Computed values

formula; case; theory; remark; shortest adsorbate–surface In–O distance [Å]; largest In-C bond length change upon adsorption [Å]
InMe3 adsorbed on α-cristobalite SiO2(101) with 4.9 OCH3 per nm²; intact molecule, surface coverage 0.61 nm^-2; r2SCAN+rVV10; at best metastable, as a reacted form is lower in r2SCAN+rVV10; 2.44; 0.019